Simulation summary

orthorhombic ordered Hf<sub>0.25</sub>Zr<sub>0.25</sub>Ti<sub>0.5</sub>TaGe [Amm2, orthorhombic]
functional: optB86b-vdW
theoretical energy band gap: 0.00 eV

orthorhombic ordered CdBeS<sub>1.5</sub>Se<sub>0.5</sub> [Pmm2, orthorhombic]
functional: hybrid DFT (HSE06)
theoretical energy band gap: 2.79 eV

rhombohedral BiCd<sub>2</sub>SbO<sub>6</sub> [R-3, rhombohedral]
functional: DFT-PBEsol
theoretical energy band gap: 1.68 eV

triclinic Au<sub>2</sub>InAsS<sub>4</sub> [P1, triclinic]
functional: GW (G₀W₀@PBE)
theoretical energy band gap: 1.73 eV

tetragonal Ca<sub>2</sub>OTe [I-42d, tetragonal], at the lattice parameters of Cd<sub>2</sub>OTe
functional: hybrid DFT (HSE06)
theoretical energy band gap: 2.67 eV

SiC [P42/mnm]
functional: GAM
theoretical energy band gap: 2.44 eV
experimental value: SiC (6H, P63mc): band gap = 3.02 eV (indirect)

Pb2AlNbO6 [P4/mmm]
functional: r2SCAN+rVV10
theoretical energy band gap: 1.15 eV

tetragonal In<sub>2</sub>CO [I-42d, tetragonal]
functional: vdW-DF-cx
theoretical energy band gap: 0.00 eV